When a sheet of MoSSe (space group Pnnm) (3 layers) is calculated with r2SCAN+D3(BJ), the electron affinity is 4.16 eV.
When the (112̄0) facet of PbSnO₃ (space group R3̄c, #167) (film thickness 11.6 Å) is calculated with HISS, the electron affinity is 3.63 eV.
We ran PBEsol+D3(BJ) on the (001) surface of CdGa2GeO6 (space group C2/c) (10.5 Å film) and found that its electron affinity is 5.45 eV.
We ran r²SCAN on the (110) facet of Cs₃H₂F (space group I4/mmm, #139) (film thickness 12.2 Å) and found that its electron affinity is 0.33 eV.
We ran HSE06 on the (112̄0) facet of AuCoO₂ (space group R3̄m, #166) (film thickness 10.0 Å) and found that its electron affinity is 4.15 eV.
We ran SCAN on a two-dimensional crystal of BiSbTe₃ and found that its electron affinity is 4.45 eV.
We ran HSE06+D3 on a sheet of beta-As2Te3 (space group R-3m) (2 layers) and found that its electron affinity is 4.23 eV.
We ran HSE06 on the (100) facet of AlB₂As₃ (space group I4̄m2, #119) (film thickness 8.9 Å) and found that its electron affinity is 4.78 eV.
We ran r²SCAN on the (112̄0) facet of BaCeN₂ (space group P6₃/mmc, #194) (film thickness 5.5 Å) and found that its electron affinity is 1.23 eV.
When the (100) surface of InGa2P3 (space group C2) (11.8 Å film) is calculated with r²SCAN, the electron affinity is 3.89 eV.
When a sheet of ZrSSe (space group Pmn21) (5 layers) is calculated with r2SCAN+D3(BJ) (remark: doubtful), the electron affinity is 5.20 eV.
When Ge incorporated on the P sublattice (Ge_P) in a sheet of CaPS₃ (1 of 6 replaced) is calculated with PBEsol (remark: doubtful: the cell's symmetry or starting geometry may have kept it from a lower structure), the electron affinity is 6.49 eV.
We ran PBEsol on the (112̄0) facet of BeZnS₂ (space group Cm, #8) (film thickness 3.6 Å) and found that its electron affinity is 2.81 eV.
We ran MS2 on the (110) facet of B1 SrS (film thickness 8.4 Å) and found that its electron affinity is 1.65 eV.
When a neutral Bi vacancy (V_Bi) in a sheet of NiBi₂F₈ (33 atoms/cell) is calculated with BEEF-vdW (remark: doubtful), the electron affinity is 8.05 eV.
When the (100) facet of MgPb₄Se₅ (space group C2/m, #12) (film thickness 12.2 Å) is calculated with r²SCAN, the electron affinity is 3.29 eV.